DFT results

With MACE-MPA-0 (machine-learned potential), we obtain for a neutral La vacancy (next to 2 N) in La4NP2Bi (Cmcm) (32-atom cell, from the pure elements) a formation energy E_f of 5.15 eV. With r2SCAN meta-GGA, we obtain for Si incorporated on the N sublattice (Si_N) in Sr2H3NO6 (P-62m) (25% Si doping) a M_tot per cell of 1 μ_B and a largest local magnetic moment (spin contribution) of 0.088 μ_B. With PET-OMat-S (machine-learned potential), we obtain for Sn substituting for In (next to 4 In, 4 Mg and 4 Y) in Mg2YIn3 (C2/m) (1 in 18) an energy of substitution of -0.30 eV. Calculations on a neutral S-on-W antisite (S_W) (6-fold site) in a sheet of WSTe (relative to the pure elements, supercell of 36 atoms) with DFT (PBEsol) yield a formation energy E_f of 4.50 eV. With DFT (PBEsol), we obtain for Ga2ZrSc2 (101) (P4/mbm) (film 12.3 angstroms in thickness) (remark: doubtful: the cells may differ in a second way, such as a distortion that only some of them made, so their differences needn't come from the stated change) a surface formation energy of 1.55 J m-2. With DFT (PBEsol), we obtain for NiNb2 (P4/nmm) a V/N of 15.2 Å³ per atom. With optB88-vdW, we obtain for a (10-10) film of Ti3Nb3GeSi2 (about 12 Å thick (on the ordered crystal's own axes)) a WF of 4.41 eV. Calculations on Ta substituting for W in WMo9 (P4/mmm) (1 in 4) with DFT (PBEsol) yield a density of states within about 0.4 eV of the Fermi energy of 0.614 states/eV per atom. Calculations on Pb incorporated on the In sublattice (Pb_In) in InPt2La2 (P4/mbm) (substituted fraction x = 1/6) with r2SCAN-L yield a density of states within about 0.4 eV of the Fermi energy of 0.630 states/eV per atom. With r2SCAN meta-GGA, we obtain for Nb incorporated on the Hf sublattice (Nb_Hf) (6-fold site) in Hf3Si2 (P4/mbm) (2.78% Nb doping) a density of states within about 0.4 eV of the Fermi energy of 0.604 states/eV per atom. With r2SCAN+rVV10, we obtain for a neutral I-on-Pt antisite (I_Pt) in a sheet of PtAcI (supercell size: 24 atoms) a calculated widest band gap in the vicinity of the Fermi level of 0.861 eV and a calculated E_gap (HOMO-LUMO) of 0.000 eV. Calculations on HfZr5O6 (P-62m) with MACE-MPA-0 (machine-learned potential) (remark: doubtful: it relaxed to a cell whose proportions differ from the given one's by over 8%) yield a maximum phonon frequency at Γ (simulation cell) of 509.9 cm^-1 and an excess enthalpy over a mechanical mixture of P-62m ZrO and P-62m HfO of 15.19 meV atom⁻¹.